Computed values

hybrid DFT (HSE06) predicts that Ba2NdRuO6 (Fm-3m) has a high-frequency dielectric constant ε∞ of 5.02, a n of 2.24, a birefringence Δn of 0.000, a below-gap reflectance of 0.147 and an αe of 21.1 Å³ per formula unit.

DFT (r2SCAN) predicts that Na2Er2B2TeO10 (P21/c) has a high-frequency dielectric constant ε∞ of 3.18, an ε_ionic of 6.31, a n of 1.78, a birefringence Δn of 0.028, a below-gap reflectance of 0.079 and an αe of 20.2 Å³ per formula unit.

DFT (r2SCAN) gives cubic Pb2NdAl3O8 (Pn-3m, #224) a high-frequency dielectric constant ε∞ of 3.63, an ε_ionic of 10.2, a n of 1.91, a birefringence Δn of 0.000, a below-gap reflectance of 0.097 and an αe of 24.3 Å³ per formula unit.

r2SCAN+U and HSE06 predicts that tetragonal K2VO(P2O7) (P4bm, #100) has a high-frequency dielectric constant ε∞ of 2.51, an ε_ionic of 3.63, a n of 1.58, a birefringence Δn of 0.061, a below-gap reflectance of 0.051 and an αe of 14.8 Å³ per formula unit.

hybrid DFT (HSE06) gives rhombohedral LiErSe2 (R-3m, #166) a high-frequency dielectric constant ε∞ of 5.93, a n of 2.43, a birefringence Δn of 0.201, a below-gap reflectance of 0.174 and an αe of 13.4 Å³ per formula unit.

hybrid DFT (HSE06) gives MgZn3Se4 (P-43m) a high-frequency dielectric constant ε∞ of 5.55, a n of 2.36, a birefringence Δn of 0.000, a below-gap reflectance of 0.163 and an αe of 27.2 Å³ per formula unit.

hybrid DFT (HSE06) gives Ba2SrAl2As4 (C2/m) a high-frequency dielectric constant ε∞ of 8.54, a n of 2.92, a birefringence Δn of 0.241, a below-gap reflectance of 0.240 and an αe of 42.9 Å³ per formula unit.

r2SCAN+U and HSE06 predicts that K2CoO2 (P21/c) has a high-frequency dielectric constant ε∞ of 2.84, an ε_ionic of 3.77, a n of 1.69, a birefringence Δn of 0.114, a below-gap reflectance of 0.065 and an αe of 8.66 Å³ per formula unit.

r2SCAN+rVV10 and HSE06 predicts that hexagonal K6CoSe4 (P6_3mc, #186) has a high-frequency dielectric constant ε∞ of 3.59, an ε_ionic of 2.95, a n of 1.89, a birefringence Δn of 0.022, a below-gap reflectance of 0.095 and an αe of 38.2 Å³ per formula unit.

DFT (r2SCAN) gives monoclinic Na2Sn(C2O4)2 (C2/c, #15) a high-frequency dielectric constant ε∞ of 2.80, an ε_ionic of 5.29, a n of 1.67, a birefringence Δn of 0.129, a below-gap reflectance of 0.063 and an αe of 16.9 Å³ per formula unit.

hybrid DFT (HSE06) gives tetragonal CaO2 (calcium dioxide) (I4/mmm, #139) a high-frequency dielectric constant ε∞ of 3.02, a n of 1.74, a birefringence Δn of 0.071, a below-gap reflectance of 0.072 and an αe of 3.45 Å³ per formula unit. In experiments on it, the refractive index is 1.895 (tetragonal, at 589 nm).

hybrid DFT (HSE06) gives trigonal SrNbVO6 (P3, #143) a high-frequency dielectric constant ε∞ of 4.03, a n of 2.01, a birefringence Δn of 0.404, a below-gap reflectance of 0.112 and an αe of 14.8 Å³ per formula unit.

DFT (r2SCAN) gives rhombohedral RbUO2(NO3)3 (rubidium uranyl trinitrate) (R-3c, #167) a high-frequency dielectric constant ε∞ of 2.49, an ε_ionic of 2.16, a n of 1.58, a birefringence Δn of 0.190, a below-gap reflectance of 0.050 and an αe of 19.1 Å³ per formula unit.

r2SCAN and r2SCAN+rVV10 gives orthorhombic Mg(NH3)2Br2 (Pnma, #62) a high-frequency dielectric constant ε∞ of 2.81, an ε_ionic of 2.61, a n of 1.68, a birefringence Δn of 0.024, a below-gap reflectance of 0.064 and an αe of 12.3 Å³ per formula unit.

r2SCAN and r2SCAN+rVV10 predicts that hexagonal Na3Sr3GaAs4 (P6_3mc, #186) has a high-frequency dielectric constant ε∞ of 7.32, an ε_ionic of 6.99, a n of 2.71, a birefringence Δn of 0.144, a below-gap reflectance of 0.212 and an αe of 48.2 Å³ per formula unit.

r2SCAN+U and HSE06 gives MgMnO3 ilmenite a high-frequency dielectric constant ε∞ of 4.97, an ε_ionic of 6.88, a n of 2.23, a birefringence Δn of 0.328, a below-gap reflectance of 0.145 and an αe of 6.57 Å³ per formula unit.

hybrid DFT (HSE06) predicts that cubic Ca6PtO8 (Fm-3m, #225) has a high-frequency dielectric constant ε∞ of 3.50, a n of 1.87, a birefringence Δn of 0.000, a below-gap reflectance of 0.092 and an αe of 22.9 Å³ per formula unit.

hybrid DFT (HSE06) predicts that tetragonal NdBi2O4I (P4/mmm, #123) has a high-frequency dielectric constant ε∞ of 5.74, a n of 2.40, a birefringence Δn of 0.212, a below-gap reflectance of 0.169 and an αe of 22.5 Å³ per formula unit.

r2SCAN+rVV10 and HSE06 gives C13H9MnNO5 (Imma) (remark: has imaginary modes) a high-frequency dielectric constant ε∞ of 2.71, an ε_ionic of 1.27, a n of 1.65, a birefringence Δn of 0.154, a below-gap reflectance of 0.060 and an αe of 28.0 Å³ per formula unit.

DFT (r2SCAN) gives hexagonal soda ash (remark: has imaginary modes) a high-frequency dielectric constant ε∞ of 2.20, a n of 1.48, a birefringence Δn of 0.130, a below-gap reflectance of 0.038, an αe of 4.94 Å³ per formula unit and a highest polar LO phonon frequency of 1575 1/cm. Experiment gives Na2CO3 (phase not stated) a refractive index of 1.535 (single value).

DFT (r2SCAN) predicts that Na3Nd(BO3)2 (P21/c) has a high-frequency dielectric constant ε∞ of 2.75, an ε_ionic of 6.97, a n of 1.66, a birefringence Δn of 0.047, a below-gap reflectance of 0.061 and an αe of 12.9 Å³ per formula unit.

r2SCAN and HSE06 predicts that LiUN2 (I41/amd) has a high-frequency dielectric constant ε∞ of 7.62, an ε_ionic of 19.0, a n of 2.76, a birefringence Δn of 0.029, a below-gap reflectance of 0.219 and an αe of 8.78 Å³ per formula unit.

DFT (r2SCAN) predicts that body-centered tetragonal niobium(IV) oxide (I4_1/a, #88) has a high-frequency dielectric constant ε∞ of 9.74, an ε_ionic of 21.2, a n of 3.12, a birefringence Δn of 0.036, a below-gap reflectance of 0.265 and an αe of 6.27 Å³ per formula unit. In experiments on it, the electronic permittivity is 7.4 (low-temperature tetragonal, along c, 298 K, IR reflectance oscillator fit).

DFT (r2SCAN) predicts that BaSrHf2O6 (I-42m) (remark: has imaginary modes) has a high-frequency dielectric constant ε∞ of 4.21, a n of 2.05, a birefringence Δn of 0.017, a below-gap reflectance of 0.119, an αe of 17.5 Å³ per formula unit and a highest polar LO phonon frequency of 701 1/cm.

DFT (r2SCAN) predicts that rhombohedral BaNb2V2O11 (R-3m, #166) (remark: has imaginary modes) has a high-frequency dielectric constant ε∞ of 4.43, a n of 2.10, a birefringence Δn of 0.148, a below-gap reflectance of 0.127, an αe of 32.1 Å³ per formula unit and a highest polar LO phonon frequency of 1026 1/cm.

hybrid DFT (HSE06) gives tetragonal Ca(AsF6)2 (calcium hexafluoroarsenate) (P-4m2, #115) a high-frequency dielectric constant ε∞ of 1.90, a n of 1.38, a birefringence Δn of 0.002, a below-gap reflectance of 0.025 and an αe of 11.4 Å³ per formula unit.

hybrid DFT (HSE06) gives ZnIr2Se4 (Fd-3m) a high-frequency dielectric constant ε∞ of 10.5, a n of 3.24, a birefringence Δn of 0.000, a below-gap reflectance of 0.279 and an αe of 26.2 Å³ per formula unit.

hybrid DFT (HSE06) gives orthorhombic MgHgTe2 (Pmn2_1, #31) a high-frequency dielectric constant ε∞ of 7.34, a n of 2.71, a birefringence Δn of 0.092, a below-gap reflectance of 0.212 and an αe of 22.1 Å³ per formula unit.

hybrid DFT (HSE06) predicts that rhombohedral TlSmSe2 (R-3m, #166) has a high-frequency dielectric constant ε∞ of 7.26, a n of 2.70, a birefringence Δn of 0.091, a below-gap reflectance of 0.210 and an αe of 19.1 Å³ per formula unit.

hybrid DFT (HSE06) gives barium gadolinium niobate double perovskite (I4/m, #87) a high-frequency dielectric constant ε∞ of 4.27, a n of 2.07, a birefringence Δn of 0.016, a below-gap reflectance of 0.121 and an αe of 19.1 Å³ per formula unit.

hybrid DFT (HSE06) gives hexagonal EuYSi4N7 (P6_3mc, #186) a high-frequency dielectric constant ε∞ of 4.79, a n of 2.19, a birefringence Δn of 0.002, a below-gap reflectance of 0.139 and an αe of 20.4 Å³ per formula unit.

DFT (r2SCAN) gives trigonal ZnO (zinc(II) oxide) (P3m1, #156) a high-frequency dielectric constant ε∞ of 4.46, an ε_ionic of 4.74, a n of 2.11, a birefringence Δn of 0.005, a below-gap reflectance of 0.128 and an αe of 3.02 Å³ per formula unit. Measurements on ZnO (P63mc) find an electronic permittivity of 3.7. Measurements on ZnO (wurtzite, P63mc) find a refractive index of 2.029 (one of two listed values). Measurements on ZnO (zincite, P63mc) find a size of the birefringence of 0.016 (at 589 nm, uniaxial positive).